DFT results

trigonal F2O3Rb6Te2 (P3m1, #156) by DFT-HSE06 -> calculated direct band gap 3.02 eV
ScHfOsIr (F-43m) by DFT-r2SCAN -> ρph(300 K) along the best-conducting direction (r2SCAN) 10.98 uOhm cm, resistivity anisotropy ρ_max/ρ_min (r2SCAN) 1, phonon-limited electrical resistivity at 77 K from the Ziman formula 1.63 uOhm cm, r2SCAN relative temperature coefficient of the electron-phonon resistivity, d(ln ρ)/dT, at room temperature 0.37 % per K, τ_Drude (300 K, r2SCAN) 85.2 fs, Drude plasma frequency calculated with r2SCAN 2.29 eV
orthorhombic CoLaSi2 (Cmcm, #63), element: Co by r²SCAN, with a core hole -> average Co 2p3/2 binding energy (core-hole method) 777.83 eV, maximum Co 2p3/2 BE difference between sites 0.00 eV
tetragonal NaYMo2O8 (sodium yttrium molybdate) (I-4, #82) by DFT-HSE06 -> ΔHf -2.4 eV per atom
monoclinic Hg2SO4 (mercurous sulfate) (P2/c, #13), start: r²SCAN by G0W0 from r²SCAN -> min. Eg^dir (G0W0, r2SCAN start) 4.91 eV, energy of the minimum direct gap above Eg in r²SCAN-based G₀W₀ 0.97 eV
MgSc2Te2I4 (C2/m) by r²SCAN+rVV10 -> ΔHf -1.4 eV per atom
trigonal CoLiSe2 (P-3m1, #164) by DFT-r2SCAN -> r2SCAN BTE coherent share of κ_lat at room temperature 1 %, ratio of largest to smallest principal lattice thermal conductivity at room temperature from the phonon Boltzmann equation at the r²SCAN level 5.95, four-phonon (4ph) share of scattering among the phonons responsible for heat transport at room temperature from the Peierls–Boltzmann equation in r2SCAN 10 %
Mg4GeTe5 (I-4) by r²SCAN+rVV10 -> calculated direct band gap 1.71 eV